Task: estimate the PET-OMAD-S (machine-learned potential) result for the tellurium (010) surface (#19) (17.0 Å film).
Answer: surface formation energy 0.17 J/m^2

Task: estimate the MACE-MPA-0 (machine-learned potential) result for an Ir_{Ti} center in tetragonal strontium titanate (#140) (1 in 8).
Answer: ΔE_sub 7.68 eV

Task: estimate the HSE result for a 2D sheet of SnGeTe₃ (#162) (3 layers).
Answer: density of states N(E) averaged over approximately E_F ± 0.2 eV 0.294 states/eV per atom

Task: estimate the PBEsol+D3(BJ) result for a V_{Cs}⁰ center in CsTe₂O₆ (#227) (36-atom cell, from the pure elements) (remark: doubtful: it includes the strain energy of another functional's geometry).
Answer: defect formation enthalpy ΔH_f 4.53 eV

Q: What does HSE give for a Cu_{Au} center (site 2 of 3) in Au₆Si (#123) (1 in 24)?
A: The density of states N(E) averaged over approximately E_F ± 0.4 eV is 0.267 states/eV per atom.

Q: What does LDA give for a sheet of Bi2Sb2S3Te3?
A: The electron affinity χ is 4.97 eV.

Task: estimate the PET-OMat-S (machine-learned potential) result for a neutral In vacancy in Ti3Rh2In3 (P-62m) (24-atom cell, from the pure elements).
Answer: defect formation enthalpy ΔH_f 1.66 eV

Q: What does optB88-vdW give for a W_{Zr} center in ZrIr₂Pd (#123) (1 in 8) (remark: doubtful: it includes the strain energy of another functional's geometry)?
A: The ΔE_sub is 2.10 eV.

Q: What does GGA-PBEsol give for a Re_{Ti} center in corundum-type titanium(III) oxide (1 in 16)?
A: The density of states N(E) averaged over approximately E_F ± 0.4 eV is 0.515 states/eV per atom.

Q: What does OFR2 give for Pd₃InAs (#1)?
A: The density of states N(E) averaged over approximately E_F ± 0.4 eV is 0.390 states/eV per atom.

Q: What does r²SCAN give for a V_{Ga}⁰ center (site 3 of 3) in Y₂PdCu₃Ga₄ (#115) (30-atom cell, from the pure elements)?
A: The defect formation enthalpy ΔH_f is 1.82 eV.

Task: estimate the WC result for the TaW₃Mo₈ (001) surface (#71) (4.7 Å film) (remark: doubtful: it includes the strain energy of another functional's geometry).
Answer: surface formation energy 3.92 J/m^2

Q: What does MS0 give for a sheet of CdI2-type VBr2 (P-3m1) (1 layer) (remark: not the ground state)?
A: The ionisation energy is 5.32 eV.

Task: estimate the PET-OMat-S (machine-learned potential) result for a V_{Nb}⁰ center (site 3 of 3) in Nb₅Te (#65) (24-atom cell, Nb-rich).
Answer: defect formation enthalpy ΔH_f 2.46 eV

Task: estimate the MACE-MPA-0+D3(BJ) (machine-learned potential) result for Sb₂SSeTe (#12).
Answer: lowest zone-centre optic mode frequency (negative when imaginary) 48.31 cm-1

Task: estimate the GGA-PBEsol result for the Pt₄AgZn₅ (110) surface (#123) (8.0 Å film).
Answer: surface formation energy 1.72 J/m^2

Q: What does mBEEF give for Ta₅Ni₄P₄ (#2)?
A: The density of states N(E) averaged over approximately E_F ± 0.4 eV is 0.385 states/eV per atom.

Task: estimate the r²SCAN-L result for Sr₃NbAl₂O₉ (#164).
Answer: density of states N(E) averaged over approximately E_F ± 0.4 eV 0.354 states/eV per atom

Q: What does r²SCAN+D3(BJ)-ATM+SOC give for the CaHg₂ (112̄0) surface (#191) (12.2 Å film)?
A: The computed energy gap is 0.00 eV.

Q: What does GGA-PBEsol give for a neutral C interstitial in Ni7B3 (P63mc) (40-atom cell, Ni-rich)?
A: The defect formation enthalpy ΔH_f is 2.22 eV.

Q: What does r²SCAN give for a Nᵢ⁰ center in LaY₂Pd₉ (#123) (24-atom cell)?
A: The largest displacement of a host atom is 0.132 Å.

Q: What does HSE give for the AlSnO₃ (101̄1) surface (#162) (10.8 Å film)?
A: The ionisation energy is 7.63 eV.

Q: What does HSE give for BaSrTiS₄ (#11)?
A: The computed widest DOS gap near the Fermi level E_F is 3.141 eV and the computed occupied-unoccupied gap is 3.141 eV.

Q: What does r²SCAN give for a V_{Ca}⁰ center in CaYRh₂ (#123) (32-atom cell, from the pure elements)?
A: The defect formation enthalpy ΔH_f is 3.21 eV.